DFT results

crystal  symmetry  system  method  remark  result
interstitial Cd in OSG (SiCOH) (a quarter of bridging linkages CH2)  -  defect charge 0, energetically preferred site of each cell, arithmetic mean over cells  r2SCAN+rVV10 on r2SCAN geometries  not checked against measurements; the glass is a bond-switching model  formation energy with μ_Cd = E(bulk Cd) 0.94 eV; solution energy (atomic Cd reference) -0.39 eV
amorphous SiO2 of low density  -  one Cl2 molecule, at one cell's lowest site, centred 3.24 Å from the nearest atom of the undisturbed glass, closest contact Cl to O 3.18 Å  PBE0-D3(BJ) on r2SCAN+rVV10 geometries  not checked against measurements; the glass is a bond-switching model  solution energy E_sol (gas-phase reference, negative = bound) -0.46 eV
Nb2N (diniobium nitride)  P-31m  interstitial Ru atom (Ru_i)  optB86b-vdW on r2SCAN geometries  not checked against measurements; a lower, disordered structure isn't counted  heat of solution of Ru from bulk ruthenium 5.84 eV
extra In atom in amorphous fluorosilicate glass (SiOF) with 7% F  -  q = +1, midgap Fermi level, mean over the most stable site in each supercell  PBEsol on r2SCAN geometries  not checked against measurements; the glass is a bond-switching model  formation energy with μ_In = E(bulk In) 0.55 eV; solution energy (atomic In reference) -2.18 eV
Ni3Si (trinickel silicide)  Pm-3m  N trapped at a vacancy of Ni, N adjacent to 5 Ni, relative to the vacancy-free host and N2 gas, pure Ni as reservoir for the removed Ni  RPBE on rescaled r2SCAN geometries  not checked against measurements  dissolution energy neglecting zero-point vibrations 2.87 eV; E_sol incl. r2SCAN ZPE 2.92 eV
NiAl (nickel monoaluminide)  Pm-3m  Cl trapped at a vacancy of Ni, Cl adjacent to 8 Al and 6 Ni, including the cost of creating the Ni vacancy, relative to gas-phase Cl2 and pure nickel  RPBE on rescaled r2SCAN geometries  not checked against measurements  dissolution energy neglecting zero-point vibrations 3.65 eV; E_sol incl. r2SCAN ZPE 3.65 eV
extra Na atom in organosilicate glass (SiCOH) with one methyl group to three Si  -  defect charge 0, energetically preferred site of each cell, arithmetic mean over cells  HSE06 on r2SCAN geometries  not checked against measurements; the glass is a bond-switching model  solution energy (atomic Na reference) -0.01 eV
Ti5Si3 (pentatitanium trisilicide)  P6_3/mcm  Ag dopant on a Ti site (Ag_Ti), energetically preferred site among the inequivalent ones  optB86b-vdW on r2SCAN geometries  not checked against measurements  heat of solution of silver (references: bulk Ag and bulk Ti) 1.79 eV
V2N (divanadium nitride)  P-31m  W dopant on a vanadium site (W_V)  PBEsol on r2SCAN geometries  not checked against measurements  heat of solution of tungsten (references: bulk W and bulk V) 1.28 eV
WC  P-6m2  Ru on W's site  RPBE on r2SCAN geometries  not checked against measurements  heat of solution of ruthenium (references: bulk Ru and bulk W) 1.15 eV
Be interstitial in a-Ta36Si14N50  -  relaxed from the largest voids, site-averaged  RPBE on r2SCAN geometries  not checked against measurements; a learned potential made the glass; the glass settled further at some sites  formation energy with μ_Be = E(bulk Be) -0.37 eV
NbN (niobium nitride)  P-6m2  Mo dopant on a Nb site (Mo_Nb)  r²SCAN  not checked against measurements  heat of solution of molybdenum (references: bulk Mo and bulk Nb) 1.32 eV
B/P co-doped amorphous silica (3 B and 2 P per 14 Si, Si28B6P4O75 supercell)  -  one triplet O2 molecule, guest in the most stable position of one cell, its centre 2.84 Å from the nearest atom of the empty glass, nearest guest–host pair O–O at 2.89 Å  r2SCAN+rVV10  not checked against measurements; the glass is a bond-switching model; the search can miss sites where the gas takes an electron or reacts  solution energy E_sol (gas-phase reference, negative = bound) -0.30 eV; ZPE correction to E_sol 0.03 eV
an extra Rh atom in amorphous HfSiO4  -  charge -1, Fermi level at mid-gap, mean over cells' lowest sites  HSE06 on r2SCAN geometries  not checked against measurements; a learned potential made the glass  solution energy (atomic Rh reference) -1.18 eV
TiAl  P4/mmm  interstitial B, most stable site, B next to 2 Al and 4 Ti, B taken from α-rhombohedral B  PBEsol on rescaled r2SCAN geometries  not checked against measurements; run without spin, though r2SCAN would give the crystal moments  dissolution energy neglecting zero-point vibrations 0.05 eV
Ta2C (tantalum hemicarbide)  P-3m1  interstitial Si atom (Si_i)  PBEsol on r2SCAN geometries  not checked against measurements; it pushes an atom of C off its site  heat of solution of Si from bulk silicon 3.42 eV